Calculated properties

As dangling bond (backed by one Al, one Ga and one In) with added S near the interface of Al2O3 on As-terminated In0.5Ga0.5As(001), 0.8 Å deep in In0.5Ga0.5As, measured from interface 2, its As-terminated (001) bottom face adjoining Al2O3 | HISS (remark: one site in one model; shallow levels aren't counted; a lower structure may be missing; the passivant also bonds to other atoms; a nearby site is lower; a lower state of another sort isn't counted) | stable charge with the Fermi level at the VBM of In0.5Ga0.5As 0.00 e | stable charge with the Fermi level at the CBM of In0.5Ga0.5As -1 e